lacunar spinel V₄GeSe₈, (001) surface, 15.1 Å film by r2SCAN → density of states within about 0.2 eV of the Fermi level 0.263 states/eV per atom, spin polarisation near the Fermi level -53.81 %, largest spin moment on one atom 1.282 μB
VSn (P6/mmm) by r2SCAN (remark: doubtful: the average over energy may be far from the value at the Fermi level itself, and can even change the other way) → density of states within about 0.2 eV of the Fermi level 0.763 states/eV per atom
Cr2ZrS4 (C2/m), (001) surface, 5.4 Å film by LDA+SOC → density of states within about 0.2 eV of the Fermi level 0.725 states/eV per atom, largest spin moment on one atom 1.404 μB, largest orbital moment on one atom, in size 0.005 μB
TiTaC (P3m1), (11-20) surface, 6.1 Å film by r2SCAN → density of states within about 0.2 eV of the Fermi level 0.740 states/eV per atom
Nb5S4 (I4/m) by MS-B86bl → density of states within about 0.2 eV of the Fermi level 0.511 states/eV per atom
NbPt₈ (I4/mmm), (001) surface, 5.9 Å film by PBEsol → density of states within about 0.2 eV of the Fermi level 0.968 states/eV per atom
LaPdSn (P6̄2m), (101̄0) surface, 13.1 Å film by HSE06 → density of states within about 0.2 eV of the Fermi level 0.404 states/eV per atom
VW3 (Fm-3m), (110) surface, 6.6 Å film by LDA (remark: doubtful) → density of states within about 0.2 eV of the Fermi level 1.032 states/eV per atom
Sc₃RuAg₂ (P4/mmm), (110) surface, 9.2 Å film by r2SCAN → density of states within about 0.2 eV of the Fermi level 0.819 states/eV per atom
TiAg, film, in (101) orientation,, about 14 Å thick, with Au for the outermost Ag by HSEsol → density of states within about 0.2 eV of the Fermi level 0.451 states/eV per atom
AuAl (Pnma), (100) surface, 6.2 Å film by LDA → density of states within about 0.2 eV of the Fermi level 0.319 states/eV per atom
Rh₂ZnB (Cmcm), (110) surface, 11.2 Å film by HSE06 → density of states within about 0.2 eV of the Fermi level 0.277 states/eV per atom
PoSe₃ (Im3̄m), (001) surface, 8.8 Å film by HSE12s → density of states within about 0.2 eV of the Fermi level 0.549 states/eV per atom
ZrMoTe₄ (Cm) by v2-sregTM → density of states within about 0.2 eV of the Fermi level 0.595 states/eV per atom
HfMn₄P₂ (P4₂/mnm), (001) surface, 9.0 Å film by PBEsol → density of states within about 0.2 eV of the Fermi level 0.821 states/eV per atom
ScCoGe (P6̄2m), (101̄0) surface, 5.5 Å film by HSE12s → density of states within about 0.2 eV of the Fermi level 0.455 states/eV per atom, spin polarisation near the Fermi level -16.67 %, largest spin moment on one atom 1.987 μB
gadolinium diboride, film, in (112̄0) orientation,, about 8 Å thick, with Hf for the outermost Gd by PBEsol → density of states within about 0.2 eV of the Fermi level 0.562 states/eV per atom, spin polarisation near the Fermi level -14.58 %, largest spin moment on one atom 6.957 μB
Mn2Fe (C2/m), (100) surface, 13.0 Å film by PBEsol (remark: doubtful) → density of states within about 0.2 eV of the Fermi level 1.202 states/eV per atom, spin polarisation near the Fermi level -1.69 %, largest spin moment on one atom 2.411 μB
Ba₃Ag₂Sn₂, film, in (001) orientation,, about 8 Å thick (on the ordered crystal's own axes), with Si for the outermost Sn by HSE06 → density of states within about 0.2 eV of the Fermi level 0.472 states/eV per atom
ScHfCo₂ (P4/mmm) by PBEsol+SOC → density of states within about 0.2 eV of the Fermi level 0.535 states/eV per atom, largest spin moment on one atom 0.763 μB, largest orbital moment on one atom, in size 0.046 μB
YPd₇Si₂ (I4/mmm), (100) surface, 4.0 Å film by HSE12 → density of states within about 0.2 eV of the Fermi level 0.315 states/eV per atom
Ba2CuZn (R3m) by MVS → density of states within about 0.2 eV of the Fermi level 0.893 states/eV per atom, mean Fermi velocity 3.717 10⁵ m/s
HfTiBi (Pnma), (100) surface, 10.9 Å film by PBEsol → density of states within about 0.2 eV of the Fermi level 0.963 states/eV per atom
MgAuAg₃ (Cmcm), (110) surface, 7.9 Å film by r2SCAN+SOC → density of states within about 0.2 eV of the Fermi level 0.295 states/eV per atom
MoRu₂Al (P4/mmm), (110) surface, 6.3 Å film by r2SCAN+SOC → density of states within about 0.2 eV of the Fermi level 0.829 states/eV per atom
Pt₄PdZn₅ (P4/mmm), (110) surface, 6.0 Å film by PBEsol (remark: doubtful) → density of states within about 0.2 eV of the Fermi level 0.290 states/eV per atom
ZrTa₃Ga₂ (Fmm2) by AM05 → density of states within about 0.2 eV of the Fermi level 0.500 states/eV per atom
V₃Mo₂ (R3̄m), (112̄0) surface, 4.2 Å film by HISS → density of states within about 0.2 eV of the Fermi level 1.085 states/eV per atom
Fe2Pt2Pd5 (C2/m), (010) surface, 7.6 Å film by r2SCAN → density of states within about 0.2 eV of the Fermi level 0.729 states/eV per atom, spin polarisation near the Fermi level -35.47 %, largest spin moment on one atom 3.579 μB
AuAg₄In (Cmmm) by PBEsol → density of states within about 0.2 eV of the Fermi level 0.287 states/eV per atom, shear modulus (Hill average) 29.97 GPa, Young's modulus (Hill average) 82.83 GPa, Poisson's ratio (Hill average) 0.382, longitudinal speed of sound in a polycrystal 3.646 km/s, transverse speed of sound in a polycrystal 1.593 km/s
HfTi₃Mn₂ (P4/mmm) by PBEsol → density of states within about 0.2 eV of the Fermi level 1.191 states/eV per atom
Ag₂GaS₃ (Cc), (010) surface, 12.0 Å film by r2SCAN+D4 → density of states within about 0.2 eV of the Fermi level 0.668 states/eV per atom